r2SCAN predicts that V2GaC [R3m] has a CIE L* of 75, a CIE a* of -1, a CIE b* of 1 and a chroma (C*ab) of 2.
HSE06 gives LiGeF3 [R-3] a calculated band gap of 4.50 eV.